Computed values

## ordered CuGa0.5Al0.5Se2 (I-4, tetragonal)
HSE results
V/N: 22.1 Å3/atom

## ordered HfS1.5Te0.5 (Pm, monoclinic)
optB88-vdW results
V/N: 25.0 Å3/atom